tetragonal W4CrSiB2 (I4/mcm) by r²SCAN -> ρ_calc 14.37 g/cc, E_hull (compound itself excluded from the hull) -33 meV/atom, E_coh per atom 6.88 eV atom⁻¹, total density of states (TDOS) at EF 0.49 per eV per atom
tetragonal BaPt3Ge (P4mm) by r²SCAN -> total magnetic moment per atom 0.0 μ_B/atom
cubic KLaMo2O6 (Fm-3m) by r²SCAN -> maximum on-site magnetic moment 0.71 μB, volume magnetization μ0M 0.00 T, absolute DOS spin polarization at EF 0.0 %, energetic preference for ferromagnetism over the lowest-lying alternative ordering -58 meV per magnetic atom
orthorhombic LiMg2In3 (Pmma) by r²SCAN, from the optical spectrum -> Drude plasma frequency 6.40 eV
rhombohedral LiLaS2 (R-3m) by r²SCAN+rVV10 -> lowest optical phonon frequency at Γ 114 cm-1, wavenumber of the highest vibrational mode at the Brillouin zone center with TO–LO splitting 339 cm-1, lowest polar phonon frequency 114 cm-1, birefringence Δn at zero frequency 0.93
rock salt SnSb (Fm-3m) by r²SCAN+rVV10 -> imaginary part of the interband dielectric function averaged over 800–2500 nm 46.3, spectrally averaged (700–1350 nm) volume-normalised absorption of a small nanosphere in water 1.7 μm² per μm³, spectrally averaged (400–700 nm) volume-normalised absorption of a small nanosphere in water 5.5 μm² per μm³
CuAu-ordered CuGaS2 (P-4m2) by the Wannier-Mott model (on r²SCAN's masses and permittivity) -> Wannier-Mott exciton radius 31.2 angstrom, Wannier-Mott exciton binding energy 0.032 eV
KTlC4 (P-3m1) by r²SCAN+rVV10 -> solar absorptance of a flat surface 61 %, localized surface plasmon resonance quality factor −ε1/ε2 at 633 nm 0.00, reflectivity at 633 nm 36 %, difference in reflectivity between polarization directions at a wavelength of 633 nm 25 points
orthorhombic LiWSbO6 (Pbcn) by r²SCAN+D4 -> total magnetic moment per atom 0.0 μ_B/atom
monoclinic AlSb2S4Cl (C2/m) by r²SCAN -> ε∞ 8.12
cubic Cs2PbHgBr6 (Fm-3m) by r²SCAN+rVV10 -> calculated VBM–CBM gap 1.0 eV
rhombohedral KAuF6 (R-3) by r²SCAN -> formation energy per atom -1.6 eV atom⁻¹
cubic MgGaCl3 (Pm-3m), gap: G0W0 by the Bethe-Salpeter equation (on r²SCAN's bands, from G0W0's gap) -> calculated excitation energy of the lowest bright exciton (using the G0W0 quasiparticle gap) 5.81 eV
hexagonal NaBaP (P-62m) by r²SCAN+rVV10 -> total magnetic moment per atom 0.0 μ_B/atom
LiNb2S4 (R-3m) by r²SCAN+rVV10 -> ρ_calc 4.36 g/cc, E_coh per atom 5.32 eV atom⁻¹, total density of states (TDOS) at EF 0.394 per eV per atom
CsKCl2 (P4/mmm) by HSE06 -> calculated smallest direct gap 6.65 eV